First-principles data

According to PBEsol on r2SCAN geometries, copper in place of an zirconium atom in amorphous Ru$_{50}$Zr$_{50}$ (averaged over the different sites) (remark: not checked against measurements; a learned potential made the glass; only 1 site gave a value; sites were chosen for an easy hop of the host's atom) has an impurity–vacancy binding energy with a neighboring V_Zr (positive values mean attraction) of -0.14 eV and an energy barrier for hopping into an adjacent Zr vacancy of 0.37 eV.